First-principles data

crystal	symmetry	functional	remark	E_form [eV per atom]
tetragonal Pb4CGe3	P-4m2, no. 115	MS2	doubtful: it includes the strain energy of another functional's geometry	0.71
rhombohedral CuV2C	R-3m, no. 166	r²SCAN	-	-0.30
orthorhombic HfSc2S4	Cmmm, no. 65	r2SCAN-L	-	-2.00
NaK2I3	I4/mmm	TM	-	-1.60